Formula & System & Method & Remark & Result \\
\hline
methylated a-SiO$_{2}$ (SiOCH model) with 2.8 Si-CH$_{3}$ and 1.4 OH per nm² & reaction O-[C4H12NSi]* + Ru(dmpd)2 → O-Ru(dmpd)* + [C4H12NSi]dmpd (Ru(dmpd)2 = bis(2,4-dimethylpentadienyl)ruthenium) at a full inhibitor layer of bis(dimethylamino)dimethylsilane (bound by SiMe2(NMe2)2 + H* → SiC4H12N* + C2H7N; 0.7 per nm²), lateral cell area 1.45 nm², under 10 Pa of gas & transition-state theory on optB88-vdW//r²SCAN+rVV10 & not checked against measurements; from a constrained structure, not a true saddle; one patch of a glass that a learned potential made; the final products' energy is unknown; the slab may have a lower form; with estimated vibrations & log10 of net reaction events per site per second at 150 °C, disregarding competing reactions -45.3; log10 of net reaction events per site per second at 250 °C, disregarding competing reactions -36.8; log10 of net reaction events per site per second at 350 °C, disregarding competing reactions -31.0 \\
β-Si$_{3}$N$_{4}$(0001) with 6.0 OH/nm² and 6.0 NH/nm² & reaction MoF6 → MoF5* + F* (opening one of the surface's Si-N bonds), lateral cell area 1.50 nm², under 10 Pa of gas & transition-state theory on HSE06-D3(BJ)//r²SCAN+rVV10 & r2SCAN+rVV10 missed its lab check on sticking probabilities; a lower path may exist; includes a surface proton's move; other bonds change too; the product can fall back, so it assumes a further step that takes 1 s; the slab has a lower form; with estimated vibrations & log10 of net reaction events per site per second at 150 °C, disregarding competing reactions -29.3; log10 of net reaction events per site per second at 250 °C, disregarding competing reactions -23.8; log10 of net reaction events per site per second at 350 °C, disregarding competing reactions -21.1; log10 of net reaction events per site per second at 450 °C, disregarding competing reactions -20.0 \\
W(110)-(2×1)-O (0.5 ML, threefold hollow sites) & reaction Hf(NMe2)4 → C8H23HfN4* + H* (by C-H scission, on the surface's metal atoms; Hf(NMe2)4 = tetrakis(dimethylamido)hafnium), lateral cell area 1.13 nm², under 10 Pa of gas & transition-state theory on r²SCAN+rVV10 & this method missed its lab check on sticking probabilities; assumes that the H is carried off; the adsorbed molecule has a nearly broken bond; with estimated vibrations & log10 of net reaction events per site per second at 150 °C, disregarding competing reactions 4.1; log10 of net reaction events per site per second at 250 °C, disregarding competing reactions 4.1; log10 of net reaction events per site per second at 350 °C, disregarding competing reactions 4.0; log10 of net reaction events per site per second at 450 °C, disregarding competing reactions 4.0 \\
bare Ru(0001) surface & reaction Hf(OtBu)4 → C16H35HfO4* + H* (by C-H scission; Hf(OtBu)4 = tetrakis(tert-butoxo)hafnium) at a full inhibitor layer of butanal (bound by butanal → C4H7O* + ½ H2; 3.8 per nm²), lateral cell area 1.57 nm², under 10 Pa of gas & transition-state theory on r²SCAN+rVV10 & not checked against measurements; assumes that the H is carried off; the inhibitors move aside, over an unknown barrier; with estimated vibrations & log10 of net reaction events per site per second at 150 °C, disregarding competing reactions -13.0; log10 of net reaction events per site per second at 250 °C, disregarding competing reactions -11.6; log10 of net reaction events per site per second at 350 °C, disregarding competing reactions -10.6 \\
amorphous Al$_{2}$O$_{3}$ with 7.2 OH per 100 Å² of surface & reaction [C5H7O2]* + Mo(NMe2)4 → NMe2* + [C5H7O2]Mo(NMe2)3* (Mo(NMe2)4 = tetrakis(dimethylamido)molybdenum) at a full inhibitor layer of acetylacetone (enol) (bound by Hacac + OH* → C5H7O2* + H2O; 3.6 per nm²), less one molecule per cell,, lateral cell area 1.11 nm², under 10 Pa of gas & transition-state theory on rev-vdW-DF2//r²SCAN+rVV10 & not checked against measurements; a higher saddle may lie on the way; an unconfirmed saddle; one patch of a glass that a learned potential made; the product can fall back, so it assumes a further step that takes 1 s; the slab has a lower form; with estimated vibrations & log10 of net reaction events per site per second at 150 °C, disregarding competing reactions -30.4; log10 of net reaction events per site per second at 250 °C, disregarding competing reactions -26.4; log10 of net reaction events per site per second at 350 °C, disregarding competing reactions -25.0 \\
hydroxylated monoclinic HfO2(-111), with 2.3 terminal OH and 2.3 bridging OH per nm² & reaction SiMe3(NMe2) → SiMe3* + NMe2* (with further changes of bonds; SiMe3(NMe2) = (dimethylamino)trimethylsilane), 1.31 nm² cell, gas at 10 Pa & transition-state theory on HSE06-D3(BJ)//r²SCAN+rVV10 & r2SCAN+rVV10 missed its lab check on sticking probabilities; a lower path may exist; other bonds change too; with estimated vibrations & log10 of net reaction events per site per second at 150 °C, disregarding competing reactions -3.7; log10 of net reaction events per site per second at 250 °C, disregarding competing reactions -3.5; log10 of net reaction events per site per second at 350 °C, disregarding competing reactions -3.5; log10 of net reaction events per site per second at 450 °C, disregarding competing reactions -3.4 \\